Simulation summary

| compound | symmetry | functional | calculated band gap [eV] |
|---|---|---|---|
| ordered Fe3Sn0.5Ge0.5 | P4/mmm | r2SCAN meta-GGA | 0.00 |
| Al3B2 | R-3m | r2SCAN meta-GGA | 0.00 |